Calculated properties

Cu2MgSnS4 (I-4) (+1% biaxial strain in the (001) plane) was studied in PET-MAD-S 1.6 (machine-learned potential), where its volume equals 21 Å³/atom.
bcc In was studied in SevenNet-0 (machine-learned potential), where its elastic stiffness constant C$_{11}$ equals 25.70 GPa, its elastic stiffness constant C$_{12}$ equals 30.58 GPa and its elastic stiffness constant C$_{44}$ equals 0.66 GPa.